1. α-cristobalite SiO2(101) with 4.9 single silanols per nm², band of the Si-O stretch of OH bonded to Hf and Si (mixed with the torsion of OH bonded to Si; 2 modes per cell) at the reacting site before the step Hf-O-H* + AlMe3 → Hf-O-AlMe2* + CH4 (earlier: HfCl4 binds at O-H and loses Cl as HCl, then H2O replaces the grafted group's Cl with OH, releasing HCl (three times)), 1.6 nm² cell: r2SCAN+rVV10 (remark: such values missed their lab check in r2SCAN+rVV10) intensity-weighted mean harmonic frequency 843 cm-1, harmonic frequency ω of the deuterated analog (D for H) 734 cm-1